orthorhombic HfZrGe₂Se₈ (C222), under 2 GPa by GGA-PBE -> cell volume per atom 26.0 Å^3/atom
orthorhombic Mg₈Mn₂Zn₃C₄ (Cmmm) by GGA-PBE -> cell volume per atom 14.2 Å^3/atom
tetragonal CrHfN₂ (P4/mmm) by GGA-PBEsol -> magnetic moment per atom 0.70 Bohr magnetons per atom
monoclinic K₂SbNbO₆ (Pm) by SevenNet-l3i5 (machine-learned potential) -> cell volume per atom 13.3 Å^3/atom